Computed values

- MoFe2Al (space group Fm-3m), (110) surface, 4.1 Å film: DFT (PBEsol) (remark: not the ground state) average nearest-neighbor distance ⟨dNN⟩ 2.352 Å, distance between the top and bottom atomic planes of the slab 2.429 Å, min. internuclear distance 2.294 Å
- orthorhombic BaAg2GeS4 (space group I222, orthorhombic), (001) slab, film 8.0 angstroms in thickness: hybrid DFT (HSE06) average nearest-neighbor distance ⟨dNN⟩ 2.421 Å, distance between the top and bottom atomic planes of the slab 6.714 Å, min. internuclear distance 2.217 Å
- cubic Mn2Rh6B (space group Fm-3m, cubic), (111) slab, film 17.9 angstroms in thickness: DFT (r2SCAN) average nearest-neighbor distance ⟨dNN⟩ 2.188 Å, distance between the top and bottom atomic planes of the slab 15.84 Å, min. internuclear distance 2.010 Å
- monoclinic Mg2Pd2Ga3 (space group C2/m, monoclinic), (001) slab, film 6.2 angstroms in thickness: DFT (r2SCAN) average nearest-neighbor distance ⟨dNN⟩ 2.591 Å, distance between the top and bottom atomic planes of the slab 5.268 Å, min. internuclear distance 2.546 Å
- Ta6CrRu (space group I4/mmm), (100) surface, 8.9 Å film: DFT (r2SCAN) average nearest-neighbor distance ⟨dNN⟩ 2.655 Å, distance between the top and bottom atomic planes of the slab 6.650 Å, min. internuclear distance 2.571 Å
- orthorhombic Ti2Ni2GeSi (space group Pmc21, orthorhombic), (110) slab, film 9.7 angstroms in thickness: DFT (r2SCAN) average nearest-neighbor distance ⟨dNN⟩ 2.370 Å, distance between the top and bottom atomic planes of the slab 9.045 Å, min. internuclear distance 2.156 Å
- orthorhombic TiV2WN2 (space group Imm2, orthorhombic), (010) slab, film 8.4 angstroms in thickness: DFT (r2SCAN) average nearest-neighbor distance ⟨dNN⟩ 1.993 Å, distance between the top and bottom atomic planes of the slab 6.766 Å, min. internuclear distance 1.955 Å
- orthorhombic BaCu2Al (space group Pmmn, orthorhombic), (010) slab, film 13.9 angstroms in thickness: DFT (r2SCAN) average nearest-neighbor distance ⟨dNN⟩ 2.622 Å, distance between the top and bottom atomic planes of the slab 12.57 Å, min. internuclear distance 2.418 Å
- Pd6Ag2B (space group Fm-3m), (111) surface, 13.9 Å film: DFT (r2SCAN) average nearest-neighbor distance ⟨dNN⟩ 2.237 Å, distance between the top and bottom atomic planes of the slab 11.70 Å, min. internuclear distance 2.054 Å
- tetragonal Sr2ScO3F (space group P4/nmm, tetragonal), (100) slab, film 4.0 angstroms in thickness: hybrid DFT (HSE06) average nearest-neighbor distance ⟨dNN⟩ 2.164 Å, distance between the top and bottom atomic planes of the slab 2.430 Å, min. internuclear distance 1.956 Å
- rhombohedral SbInSeTe2 (space group R3m, rhombohedral), ultrathin sheet, 2 monolayers: r2SCAN+D3(BJ) average nearest-neighbor distance ⟨dNN⟩ 2.924 Å, geometric thickness (center to center of the outermost atoms) 16.80 Å, average layer spacing d_avg 10.02 Å
- HfZrN2 (space group Pmmn), (010) surface, 6.8 Å film: DFT (r2SCAN) average nearest-neighbor distance ⟨dNN⟩ 2.197 Å, distance between the top and bottom atomic planes of the slab 4.789 Å, min. internuclear distance 2.130 Å
- YScGa, (100) thin film, around 8 Å in thickness, indices relative to the ordered structure's axes, outermost Ga exchanged for Cd: DFT (PBEsol) average nearest-neighbor distance ⟨dNN⟩ 2.878 Å, geometric thickness (center to center of the outermost atoms) 7.344 Å, separation between a replacement atom and the closest atom in the rest of the thin film 2.883 Å
- tetragonal FrLiZnPo2 (space group I-4m2, tetragonal), (100) slab, film 6.8 angstroms in thickness: hybrid DFT (HSE06) average nearest-neighbor distance ⟨dNN⟩ 2.951 Å, distance between the top and bottom atomic planes of the slab 5.153 Å, min. internuclear distance 2.652 Å
- NbCu2, (110) film, about 10 Å thick ({100} on the underlying cubic axes), with Ag for the outermost Cu: DFT (PBEsol) average nearest-neighbor distance ⟨dNN⟩ 2.562 Å, geometric thickness (center to center of the outermost atoms) 8.166 Å, separation between a replacement atom and the closest atom in the rest of the thin film 2.701 Å
- TiWCu, (100) film, about 8 Å thick (on the ordered crystal's own axes), with Ag for the outermost Cu: DFT (PBEsol) average nearest-neighbor distance ⟨dNN⟩ 2.622 Å, geometric thickness (center to center of the outermost atoms) 6.798 Å, separation between a replacement atom and the closest atom in the rest of the thin film 2.680 Å